Calculated properties

Q: What does DFT (PBEsol) give for In₂O₃ [P3₁21, no. 152] (+0.5% equibiaxial strain in (112̄0))?
A: The strain energy per atom is 0.374 meV/atom and the ⟨σ∥⟩ (tension positive) is 1.214 GPa.

Task: estimate the PET-OMat-S (machine-learned potential) result for t-HfO₂ (+1% [001] uniaxial strain).
Answer: strain energy per atom 0.914 meV/atom and tension-positive uniaxial stress 2.509 GPa

Q: What does DFT (PBE) give for Zr₂TiSiO₈ [I4̄m2, no. 119] (+2% equibiaxial strain in (001))?
A: The strain energy per atom is 8.599 meV/atom and the ⟨σ∥⟩ (tension positive) is 5.865 GPa.

Task: estimate the Tersoff (force field) result for 8H-SiC [P6₃mc, no. 186] (-0.75% [112̄0] uniaxial strain).
Answer: strain energy per atom 0.818 meV/atom and tension-positive uniaxial stress -3.378 GPa

Task: estimate the rigid-ion Morse (force field) result for BaCaTi₂O₆ [Amm2, no. 38] (-1% equibiaxial strain in (001)) (remark: doubtful).
Answer: strain energy per atom 2.732 meV/atom and ⟨σ∥⟩ (tension positive) -3.672 GPa

Q: What does r2SCAN meta-GGA give for SrSi2 [P4132] (-1.5% biaxial strain in the (111) plane)?
A: The strain energy per atom is 5.129 meV/atom and the ⟨σ∥⟩ (tension positive) is -2.360 GPa.

Q: What does SevenNet-l3i5 (machine-learned potential) give for Ba₂SrTi₃O₉ [Cmmm, no. 65] (-1% equibiaxial strain in (001))?
A: The strain energy per atom is 2.529 meV/atom and the ⟨σ∥⟩ (tension positive) is -3.210 GPa.

Q: What does DFT (PBEsol) give for Sc₂InN₃ [I4/mmm, no. 139] (-2.25% [001] uniaxial strain)?
A: The strain energy per atom is 5.937 meV/atom and the tension-positive uniaxial stress is -7.221 GPa.

Task: estimate the PET-OMat-S+D3(BJ) (machine-learned potential) result for LiAuS [Fddd, no. 70] (under biaxial strain of +3% in the (100) plane, other dimensions fixed).
Answer: strain energy per atom 10.52 meV/atom and ⟨σ∥⟩ (tension positive) 2.753 GPa

Task: estimate the PET-OMat-S (machine-learned potential) result for a nanosheet of PbO (uniaxial ΔL/L0 = +1.5% along the in-plane direction orthogonal to a shortest lattice vector).
Answer: strain energy per atom 0.348 meV/atom and uniaxial stress (tension positive) 0.133 N/m

Task: estimate the rigid-ion Morse (force field) result for SiO2 [P6422] (+4.5% biaxial strain in the (0001) plane, other dimensions held).
Answer: strain energy per atom 47.40 meV/atom and ⟨σ∥⟩ (tension positive) 11.30 GPa

Q: What does PBE+D3(BJ) give for Mg7PbSe6Te2 [Amm2] (+2.4% uniaxial strain along [001], other dimensions held)?
A: The strain energy per atom is 2.605 meV/atom and the tension-positive uniaxial stress is 1.182 GPa.

Q: What does PET-OMAD-S (machine-learned potential) give for Hg₂Zn₂SeTe₃ [Pm, no. 6] (-2% equibiaxial strain in (001))?
A: The strain energy per atom is 6.099 meV/atom and the ⟨σ∥⟩ (tension positive) is -1.684 GPa.

Q: What does CHGNet 0.3.0 (machine-learned potential) give for fluorite-type LuH₂ (+1% equibiaxial strain in (111))?
A: The strain energy per atom is 0.630 meV/atom and the ⟨σ∥⟩ (tension positive) is 0.810 GPa.

Task: estimate the PET-OMAD-S (machine-learned potential) result for zinc-blende InAs [F4̄3m, no. 216] (-1% [001] uniaxial strain).
Answer: strain energy per atom 0.400 meV/atom and tension-positive uniaxial stress -0.448 GPa

Q: What does DFT (PBEsol) give for Hg₂P₃Cl [C2/c, no. 15] (+1.6% [100] uniaxial strain, lateral dimensions fixed)?
A: The strain energy per atom is 1.549 meV/atom and the tension-positive uniaxial stress is 1.489 GPa.

Task: estimate the MACE-MPA-0+D3(BJ) (machine-learned potential) result for ScAlO₃ [R3c, no. 161] (+2% [11̄00] uniaxial strain, lateral dimensions fixed).
Answer: strain energy per atom 4.400 meV/atom and tension-positive uniaxial stress 7.168 GPa

Task: estimate the SevenNet-0 (machine-learned potential) result for ScAu₂FeO₄ [C2/m, no. 12] (-1% equibiaxial strain in (001)).
Answer: strain energy per atom 1.741 meV/atom and ⟨σ∥⟩ (tension positive) -2.047 GPa

Q: What does Stillinger-Weber (force field) give for Cd₃SSe₂ [R3, no. 146] (+3% equibiaxial strain in (0001))?
A: The strain energy per atom is 17.41 meV/atom and the ⟨σ∥⟩ (tension positive) is 3.338 GPa.

Task: estimate the DFT (PBE) result for InGa₂AlO₆ [Cm, no. 8] (-1% [001] uniaxial strain).
Answer: strain energy per atom 0.812 meV/atom and tension-positive uniaxial stress -2.112 GPa

Q: What does rigid-ion Morse (force field) give for Ba₂TiSnO₆ [P4/mmm, no. 123] (+3% equibiaxial strain in (001))?
A: The strain energy per atom is 17.50 meV/atom and the ⟨σ∥⟩ (tension positive) is 6.613 GPa.

Q: What does DFT (PBEsol) give for a sheet of GaTe (+6% biaxial strain in its plane)?
A: The strain energy per atom is 51.68 meV/atom and the avg. in-plane σ2D (tension > 0) is 3.424 N/m.

Task: estimate the CHGNet 0.3.0 (machine-learned potential) result for SnZnSi2O6 [C2/c] (+0.75% biaxial strain in the (100) plane).
Answer: strain energy per atom 0.401 meV/atom and ⟨σ∥⟩ (tension positive) 0.614 GPa

Q: What does r2SCAN meta-GGA give for NaBaZrBiO₆ [P4/nmm, no. 129] (-0.5% [110] uniaxial strain)?
A: The strain energy per atom is 0.366 meV/atom and the tension-positive uniaxial stress is -1.385 GPa.

Q: What does PET-OMat-S (machine-learned potential) give for GaB2As3 [Imm2] (+0.5% biaxial strain in the (001) plane)?
A: The strain energy per atom is 0.525 meV/atom and the ⟨σ∥⟩ (tension positive) is 0.965 GPa.

Task: estimate the PET-OMat-S (machine-learned potential) result for CrTiNbN₃ [P3m1, no. 156] (under biaxial strain of -3% in the (0001) plane, other dimensions fixed).
Answer: strain energy per atom 35.77 meV/atom and ⟨σ∥⟩ (tension positive) -21.47 GPa

Task: estimate the DFT (PBEsol) result for chalcopyrite CuGaSe2 [I-42d] (+1.2% biaxial strain in the (001) plane).
Answer: strain energy per atom 1.541 meV/atom and ⟨σ∥⟩ (tension positive) 0.965 GPa

Task: estimate the DFT (PBE) result for SnSiO₄ [P2, no. 3] (-1% equibiaxial strain in (001)).
Answer: strain energy per atom 0.502 meV/atom and ⟨σ∥⟩ (tension positive) -0.510 GPa

Task: estimate the PET-OMat-S (machine-learned potential) result for MgZnO₂ [P3m1, no. 156] (under biaxial strain of +1% in the (0001) plane, other dimensions fixed).
Answer: strain energy per atom 2.198 meV/atom and ⟨σ∥⟩ (tension positive) 2.791 GPa

Q: What does DFT-LDA give for BiAlO₃ [R3m, no. 160] (+2.4% equibiaxial strain in (0001))?
A: The strain energy per atom is 15.65 meV/atom and the ⟨σ∥⟩ (tension positive) is 9.311 GPa.

Task: estimate the DFT (PBEsol) result for K₅AgSe₃ [P6̄2m, no. 189] (under biaxial strain of +1.5% in the (0001) plane, other dimensions fixed).
Answer: strain energy per atom 2.353 meV/atom and ⟨σ∥⟩ (tension positive) 0.703 GPa

Q: What does SevenNet-l3i5 (machine-learned potential) give for proustite (Ag₃AsS₃) (+3% [0001] uniaxial strain) (remark: doubtful: it relaxed to a cell whose proportions differ from the given one's by over 8%)?
A: The strain energy per atom is 0.337 meV/atom and the tension-positive uniaxial stress is 0.170 GPa.